Simulation summary

- KRb2Bi (F-43m): DFT (LDA) (remark: doubtful: the cell and its end members may not have kept one structure) energy of mixing from Rb3Bi and K3Bi in the Fm-3m structure -7.337 meV/atom
- K2RbBi (Fm-3m): DFT (LDA) (remark: doubtful: the cell and its end members may not have kept one structure) energy of mixing from Rb3Bi and K3Bi in the Fm-3m structure -20.61 meV/atom